DFT results

| compound | symmetry | case | theory | surface energy [J/m2] |
|---|---|---|---|---|
| orthorhombic SnIn5Sb3Te (051) | C222_1, no. 20 | - | r2SCAN+rVV10 | 0.57 |
| Rh2Bi3 | P63/mmc | (11-20) surface | r²SCAN | 0.62 |
| orthorhombic Lu3Ge4 (010) | Cmcm, no. 63 | - | r²SCAN | 1.05 |
| LiNbO3-type ReLiO3 (0001) | - | - | r2SCAN+rVV10 | 1.51 |